We ran MVS on the (11-20) surface of CaHgBr2 [R-3m] (film thickness 10.4 Å) and found that its ionization potential (IP) is 4.91 eV. We ran DFT-LDA on the (11-20) surface of In3AlAs2Sb2 [P3m1] (6.6 Å film) and found that its ionization potential (IP) is 5.16 eV. We ran r2SCAN+D3(BJ)-ATM on the (001) surface of Ti2GeO6 [P4_2/mnm] (film thickness 8.8 Å) and found that its ionization potential (IP) is 6.70 eV. We ran HSE06 hybrid DFT on the (110) surface of Lu2ZrO5 [Cmcm] (7.6 Å film) and found that its ionization potential (IP) is 6.63 eV. We ran HSE06+D3 on a freestanding sheet of HgTeSe2 [C2/m] (5 layers thick) and found that its ionization potential (IP) is 5.45 eV. When the (010) surface of copper germanium sulfide [Fdd2] (film thickness 11.2 Å) is calculated with HSE06 hybrid DFT, the ionization potential (IP) is 5.75 eV. When a film, in (010) orientation, of Mg5CdS6 (t_film ≈ 11 Å, surface ∥ parent {110}_cubic, outermost S → Te) is calculated with r2SCAN meta-GGA, the ionization potential (IP) is 4.03 eV. When the (11-20) surface of BaRhBiO6 [P312] (film thickness 10.8 Å) is calculated with BEEF-vdW, the ionization potential (IP) is 6.29 eV. When the (001) surface of TaTi2O6 [P4_2/mnm] (film thickness 17.9 Å) is calculated with BLYP, the ionization potential (IP) is 3.21 eV. We ran HSE12s+SOC on the (001) surface of perovskite LuGaO3 [Pnma] (10.3 Å film) and found that its ionization potential (IP) is 7.44 eV. When a (11-20) film of Gd2O3 (about 7 Å thick, with La for the outermost Gd) is calculated with GGA-PBEsol, the ionization potential (IP) is 3.65 eV. When a sheet of LaAuSTe [R-3m] (1 layer) is calculated with HSE12s, the ionization potential (IP) is 5.31 eV. We ran r2SCAN+D4 on the (100) surface of silver aluminum sulfide [Pna2_1] (film thickness 9.9 Å) and found that its ionization potential (IP) is 6.20 eV. We ran WC on the (110) surface of ordered BeSe0.5Te0.5 [I-42d] (film thickness 7.6 Å) and found that its ionization potential (IP) is 5.78 eV. We ran GGA-PBEsol on the (10-10) surface of LiOsF6 [R-3] (film thickness 4.6 Å) and found that its ionization potential (IP) is 7.23 eV. We ran HSE06 hybrid DFT on the (001) surface of BaZnSe2 [Pnma] (film thickness 22.8 Å) and found that its ionization potential (IP) is 5.59 eV.